Q: What does GGA-PBEsol give for the (10-10) surface of ZrCoC (P-62m) (20.6 Å film)?
A: The density of electronic states g(E) within roughly 0.2 eV on either side of the Fermi level is 0.640 states/eV per atom, the spin polarization around the Fermi energy is 13.97 % and the highest spin magnetic moment among all atomic sites is 0.571 Bohr magnetons.